According to r2SCAN+rVV10, SSe2TeZn4 (Pm) has a volumetric mass density of 5.223 g/cm^3, a mean NN distance of 2.474 Å, a lattice parameter a of 5.503 Å, a cell parameter along the b axis of 4.095 Å, a lattice constant c of 8.170 Å and a conventional unit cell angle β of 90.61 deg.
According to r²SCAN, the Ag-Zn-In compound Ag3ZnIn2 (P4/mmm) has a volumetric mass density of 9.111 g/cm^3, a mean NN distance of 2.869 Å, a lattice parameter a of 3.172 Å, a lattice constant c of 11.21 Å and an Ag-site bond distance averaged over the first neighbor shell of 3.009 Å.
At the r²SCAN level, cadmium mercury zinc telluride (CdHg2Zn2Te5) (Imm2) shows a volumetric mass density of 6.538 g/cm^3, a mean NN distance of 2.750 Å, a lattice parameter a of 4.504 Å, a cell parameter along the b axis of 4.508 Å, a lattice constant c of 32.09 Å and a ⟨dNN⟩ (Te site, 4-fold coordination) of 2.768 Å.
According to rVV10, KS7Se (Cm) has a volumetric mass density of 2.319 g/cm^3, a mean NN distance of 2.100 Å, a lattice parameter a of 9.727 Å, a cell parameter along the b axis of 9.529 Å, a lattice constant c of 5.296 Å and a conventional unit cell angle β of 92.19 deg.
According to HSE06, ordered Cd0.75Hg0.25Te (R3m) has a volumetric mass density of 6.157 g/cm^3, a mean NN distance of 2.841 Å, a lattice parameter a of 4.642 Å, a lattice constant c of 45.45 Å and a ⟨dNN⟩ (Te site, 4-fold coordination) of 2.842 Å.
Experiment gives WAlO4 (C2/m) a density of 7.69 g/cm³ (single crystal). According to r²SCAN, WAlO4 (Cmmm) has a volumetric mass density of 7.653 g/cm^3, a mean NN distance of 1.896 Å, a lattice parameter a of 6.340 Å, a cell parameter along the b axis of 6.641 Å, a lattice constant c of 2.833 Å and a minimum nearest-neighbour distance for W of 1.911 Å.
According to r²SCAN, AlAs2Ga2InSb2 (Cm) has a volumetric mass density of 5.146 g/cm^3, a mean NN distance of 2.533 Å, a lattice parameter a of 14.03 Å, a cell parameter along the b axis of 4.262 Å, a lattice constant c of 7.388 Å and a conventional unit cell angle β of 99.78 deg.
At the PBEsol level, the Pd-Sn-Pb compound Pd6SnPb (Fm-3m) shows a volumetric mass density of 12.45 g/cm^3, a mean NN distance of 2.833 Å, a lattice parameter a of 8.013 Å, a mean interatomic distance between lead and its 12 nearest neighbouring atoms of 2.833 Å and a mean interatomic distance between tin and its 12 nearest neighbouring atoms of 2.833 Å.
At the r²SCAN level, the Ta-Nb-Pt compound TaNb3Pt (Cmmm) shows a volumetric mass density of 12.50 g/cm^3, a mean NN distance of 2.778 Å, a lattice parameter a of 4.387 Å, a cell parameter along the b axis of 22.58 Å, a lattice constant c of 3.513 Å and a mean interatomic distance between tantalum and its 14 nearest neighbouring atoms of 3.064 Å.
According to r²SCAN, the Ca-Au-In compound CaAu2In2 (I4/mmm) has a volumetric mass density of 9.304 g/cm^3, a mean NN distance of 2.869 Å, a lattice parameter a of 4.350 Å, a lattice constant c of 12.52 Å and a ⟨dNN⟩ (Ca site, 16-fold coordination) of 3.583 Å.
As measured, Ba2S4Si (orthorhombic, Pnma) has a density of 3.93 g/cm³ (X-ray density). At the HSE06 level, Ba2S4Si (Ama2) shows a volumetric mass density of 3.565 g/cm^3, a mean NN distance of 2.382 Å, a lattice parameter a of 10.16 Å, a cell parameter along the b axis of 10.68 Å, a lattice constant c of 7.400 Å and a Ba-site bond distance averaged over the first neighbor shell of 3.187 Å.
At the PBEsol level, the In-Sn-Pb compound In4Sn3Pb (C222) shows a volumetric mass density of 7.975 g/cm^3, a mean NN distance of 3.305 Å, a mean interatomic distance between tin and its 12 nearest neighbouring atoms of 3.349 Å and a mean interatomic distance between lead and its 12 nearest neighbouring atoms of 3.369 Å.
According to r²SCAN, rubidium barium thorium sulfide (Rb2BaThS4) (P2/m) has a volumetric mass density of 4.290 g/cm^3, a mean NN distance of 2.998 Å, a lattice parameter a of 7.747 Å, a cell parameter along the b axis of 4.367 Å, a lattice constant c of 8.056 Å and a conventional unit cell angle β of 108.3 deg.
At the r²SCAN level, vanadium iridium carbide (V2IrC) (R3m) shows a volumetric mass density of 11.16 g/cm^3, a mean NN distance of 2.160 Å, a lattice parameter a of 2.835 Å, a lattice constant c of 19.62 Å and a ⟨dNN⟩ (Ir site, 12-fold coordination) of 2.762 Å.
Measurements on Nb2O5 (phase not stated) find a density of 4.47 g/cm³ (theoretical (fully dense)). According to PBEsol, niobium oxide (Nb2O5) (Fdd2) (remark: doubtful) has a volumetric mass density of 2.615 g/cm^3, a lattice parameter a of 11.37 Å and a lattice constant c of 5.456 Å.
According to HSE06, Ga2PSb (Pmc21) has a volumetric mass density of 4.984 g/cm^3, a mean NN distance of 2.444 Å, a lattice parameter a of 4.085 Å, a cell parameter along the b axis of 7.082 Å, a lattice constant c of 6.730 Å and a mean interatomic distance between gallium and its 4 nearest neighbouring atoms of 2.514 Å.
At the r²SCAN level, the La-Au-Al compound LaAuAl (P-62m) shows a volumetric mass density of 8.594 g/cm^3, a mean NN distance of 2.914 Å, a lattice parameter a of 7.550 Å, a lattice constant c of 4.260 Å and an Au-site bond distance averaged over the first neighbor shell of 2.985 Å.
At the r²SCAN level, Ba2Cu3P (Pmm2) shows a volumetric mass density of 5.728 g/cm^3, a mean NN distance of 2.706 Å, a lattice parameter a of 4.190 Å, a cell parameter along the b axis of 4.591 Å, a lattice constant c of 7.479 Å and a Cu-site bond distance averaged over the first neighbor shell of 2.459 Å.
As measured, CdN6 (orthorhombic, Pbca) has a density of 3.24 g/cm³ (298 K). According to r²SCAN, CdN6 (C2) has a volumetric mass density of 3.255 g/cm^3, a mean NN distance of 1.315 Å, a lattice parameter a of 13.94 Å, a lattice constant c of 5.434 Å, a conventional unit cell angle β of 102.6 deg and a mean interatomic distance between cadmium and its 4 nearest neighbouring atoms of 2.279 Å.
At the r²SCAN level, tin silicide (SnSi5) (P3m1) shows a volumetric mass density of 3.207 g/cm^3, a mean NN distance of 2.388 Å, a lattice parameter a of 3.978 Å, a lattice constant c of 9.791 Å and a ⟨dNN⟩ (Sn site, 4-fold coordination) of 2.532 Å.
At the PBEsol level, D022 MoNi3 shows a volumetric mass density of 9.868 g/cm^3, a mean NN distance of 2.500 Å, a lattice parameter a of 3.536 Å, a lattice constant c of 7.324 Å and a ⟨dNN⟩ (Ni site, 12-fold coordination) of 2.530 Å.
At the PBEsol level, CaAg2S2 (I4/mmm) shows a volumetric mass density of 5.452 g/cm^3, a mean NN distance of 2.747 Å, a lattice parameter a of 3.821 Å, a lattice constant c of 13.35 Å and a ⟨dNN⟩ (Ca site, 8-fold coordination) of 3.082 Å.
According to r2SCAN+D3(BJ), Br4I2K2Th (C2/m) has a volumetric mass density of 3.779 g/cm^3, a mean NN distance of 2.995 Å, a lattice parameter a of 8.307 Å, a cell parameter along the b axis of 14.00 Å, a lattice constant c of 6.692 Å and a conventional unit cell angle β of 93.89 deg.
At the r²SCAN level, Cu2GeSTe3Zn (Cm) shows a volumetric mass density of 5.690 g/cm^3, a mean NN distance of 2.404 Å, a lattice parameter a of 8.228 Å, a cell parameter along the b axis of 8.303 Å, a lattice constant c of 7.087 Å and a conventional unit cell angle β of 124.9 deg.
According to r²SCAN, S2SeY2 (C2/c) has a volumetric mass density of 3.917 g/cm^3, a mean NN distance of 2.736 Å, a lattice parameter a of 7.144 Å, a cell parameter along the b axis of 11.77 Å, a lattice constant c of 6.927 Å and a conventional unit cell angle β of 110.8 deg.
According to r²SCAN, ordered Mo0.5W1.5O3 (R3) has a volumetric mass density of 11.71 g/cm^3, a mean NN distance of 2.061 Å, a lattice parameter a of 4.615 Å, a lattice constant c of 17.15 Å, a mean interatomic distance between molybdenum and its 6 nearest neighbouring atoms of 2.111 Å and a mean interatomic distance between tungsten and its 6 nearest neighbouring atoms of 2.094 Å.
As measured, NbP2 (C2/m) has a density of 5.392 g/cm³ (X-ray). According to r²SCAN, NbP2 (P6/mmm) has a volumetric mass density of 5.808 g/cm^3, a mean NN distance of 2.539 Å, a lattice parameter a of 4.156 Å, a lattice constant c of 2.960 Å and a ⟨dNN⟩ (P site, 3-fold coordination) of 2.399 Å.
According to r²SCAN, the Ag-Y compound AgY2 (P4/mmm) has a volumetric mass density of 5.838 g/cm^3, a mean NN distance of 3.215 Å, a lattice parameter a of 3.617 Å, a lattice constant c of 12.42 Å and a ⟨dNN⟩ (Ag site, 13-fold coordination) of 3.323 Å.
At the r²SCAN level, Au2GeS3 (Cmc21) shows a volumetric mass density of 6.280 g/cm^3, a mean NN distance of 2.259 Å, a cell parameter along the b axis of 7.909 Å, a lattice constant c of 6.095 Å and a ⟨dNN⟩ (Au site, 4-fold coordination) of 2.685 Å.
At the r²SCAN level, the Cu-Co-Al compound CuCo2Al3 (P4/mmm) shows a volumetric mass density of 6.162 g/cm^3, a mean NN distance of 2.464 Å, a lattice parameter a of 2.824 Å, a lattice constant c of 8.863 Å and a ⟨dNN⟩ (Cu site, 12-fold coordination) of 2.644 Å.
According to r²SCAN, calcium lead fluoride (Ca3PbF8) (Pm-3m) (+1.6% biaxial strain in the (001) plane) has a volumetric mass density of 4.514 g/cm^3, a mean NN distance of 2.407 Å, a distance from fluorine to the closest atom in its first coordination shell of 2.396 Å, a longest F–neighbour distance in the first coordination sphere of 2.932 Å and a relative change in the (001) interplanar spacing of -1.064 %.
According to HSE06, IK2O6Y (Fm-3m) (+2% biaxial strain in the (001) plane) has a volumetric mass density of 4.527 g/cm^3, a mean NN distance of 2.122 Å, a distance from yttrium to the closest atom in its first coordination shell of 2.205 Å, a longest Y–neighbour distance in the first coordination sphere of 2.304 Å and a relative change in the (001) interplanar spacing of -0.794 %.